Co$_2$Ir$_3$W(1 1 0) (space group C2/m), 5.1 Å film
functional: r2SCAN
net spin moment: 0.75 μB per atom

Ni$_2$W, (110)-oriented film, about 11 Å thick ({111} on the underlying cubic axes)
functional: r2SCAN
calculated band gap: 0.00 eV

Nb$_3$TaAs$_4$Se$_4$ (space group C2)
functional: r2SCAN
avg. distance from Ta to its 9 NNs: 2.745 Å
avg. distance from Nb to its 9 NNs: 2.753 Å

Au$_8$PdMg$_2$(0 0 1) (space group C2/m), 18.6 Å film
functional: r2SCAN
average nearest-neighbor distance ⟨d$_{NN}$⟩: 2.802 Å
slab thickness between the outermost nuclei: 17.75 Å
min. internuclear distance: 2.712 Å